Calculated properties

According to r2SCAN, with a whole hole, Y2O2(CN2) (P-3m1) (element: C, hole: whole) has a first-inflection energy of the carbon K absorption edge with a full 1s core hole of 287.6 eV, a C K-edge first-peak energy with a full core hole of 288.0 eV, a full-core-hole (FCH) C 1s photoabsorption cross section at the lowest-energy peak of 14.092 Mb and a position of the carbon K-edge absorption maximum in the full core-hole (FCH) approximation of 288.0 eV. At the r2SCAN, with a whole hole level, Ca2(CN2)F2 (P-3m1) (element: C, hole: whole) shows a first-inflection energy of the carbon K absorption edge with a full 1s core hole of 287.7 eV, a C K-edge first-peak energy with a full core hole of 288.1 eV, a full-core-hole (FCH) C 1s photoabsorption cross section at the lowest-energy peak of 14.015 Mb and a position of the carbon K-edge absorption maximum in the full core-hole (FCH) approximation of 288.1 eV. At the r2SCAN, with a whole hole level, Cs2Sr(CO3)2 (R-3m) (element: C, hole: whole) shows a first-inflection energy of the carbon K absorption edge with a full 1s core hole of 289.0 eV, a C K-edge first-peak energy with a full core hole of 289.4 eV, a full-core-hole (FCH) C 1s photoabsorption cross section at the lowest-energy peak of 9.453 Mb and a position of the carbon K-edge absorption maximum in the full core-hole (FCH) approximation of 289.4 eV. At the r2SCAN, with a whole hole level, LiBC (P6<sub>3</sub>/mmc, no. 194) (element: C, hole: whole) shows a first-inflection energy of the carbon K absorption edge with a full 1s core hole of 283.3 eV, a C K-edge first-peak energy with a full core hole of 284.1 eV, a full-core-hole (FCH) C 1s photoabsorption cross section at the lowest-energy peak of 0.974 Mb and a position of the carbon K-edge absorption maximum in the full core-hole (FCH) approximation of 290.5 eV.